{"compound": "tetragonal Ru₂CsAs₂", "space_group": "I4/mmm", "system": "at the r2SCAN equilibrium geometry", "method": "PBEsol + Boltzmann transport with a constant mean free path", "remark": "the same calculation in r2SCAN missed its lab check; so anisotropic that a polycrystal's value can lie far from the mean", "ordinary low-field Hall coefficient RH for B ∥ a at 295 K (negative for electrons) [×10⁻¹⁰ m³/C]": 3.63, "low-field ordinary RH (295 K, H ∥ c) [×10⁻¹⁰ m³/C]": 4.59, "orientationally averaged weak-field ordinary Hall coefficient at 295 K [×10⁻¹⁰ m³/C]": 3.95}
{"compound": "CoPtO2", "space_group": "R-3m", "system": "r2SCAN structure", "method": "r2SCAN + Boltzmann transport with a constant relaxation time", "remark": "this method missed its lab check on Hall coefficients for a constant mean free path; the mean Hall coefficient's sign depends on the scattering that is assumed; may not be converged; so anisotropic that a polycrystal's value can lie far from the mean; numerically unsure, as it hardly conducts in one direction", "ordinary low-field Hall coefficient RH for B ∥ a at 295 K (negative for electrons) [×10⁻¹⁰ m³/C]": -0.214, "low-field ordinary RH (295 K, H ∥ c) [×10⁻¹⁰ m³/C]": -3.04, "orientationally averaged weak-field ordinary Hall coefficient at 295 K [×10⁻¹⁰ m³/C]": -1.16}
{"compound": "orthorhombic SnCu₂Te₃", "space_group": "Imm2", "system": "DFT-r2SCAN optimised structure, a0 < c0 < b0", "method": "PBEsol + Boltzmann transport with a constant mean free path", "remark": "the same calculation in r2SCAN missed its lab check; without dispersion, so weakly bound layers or chains may lie too far apart; it has a gap, or nearly one, in some functional, so may be no metal; a component's sign depends on the scattering that is assumed; so anisotropic that a polycrystal's value can lie far from the mean", "ordinary low-field Hall coefficient RH for B ∥ a at 295 K (negative for electrons) [×10⁻¹⁰ m³/C]": -21.5, "low-field ordinary Hall constant at 295 K for a field applied along the b direction (positive if hole-like) [×10⁻¹⁰ m³/C]": 43.2, "low-field ordinary RH (295 K, H ∥ c) [×10⁻¹⁰ m³/C]": -57.8, "orientationally averaged weak-field ordinary Hall coefficient at 295 K [×10⁻¹⁰ m³/C]": -12.0}
{"compound": "MgCu2-type Pt₂Ba", "system": "at the r2SCAN equilibrium geometry", "method": "PBEsol + Boltzmann transport with a constant mean free path", "remark": "the same calculation in r2SCAN missed its lab check; the mean Hall coefficient's sign depends on the scattering that is assumed", "ordinary RH (295 K, B → 0) [×10⁻¹⁰ m³/C]": -4.06}